First-principles data

Within HSE, a 2D slab of HfZr2S3Se3 (remark: doubtful) is found to have a valence band maximum below the vacuum level of 6.42 eV.
The (100) surface of InGaAs2 in P-4m2 (14.5 Å film) was studied in AM05, where its valence band maximum below the vacuum level equals 4.68 eV.
A sheet of GaAlSe3 in Cmc21 (3 layers) was studied in rVV10, where its valence band maximum below the vacuum level equals 6.04 eV.
the (010) monoclinic ordered Mg0.5Hg0.5Se surface in Cm (d_slab = 4.3 Å) was studied in r²SCAN, where its valence band maximum below the vacuum level equals 6.12 eV.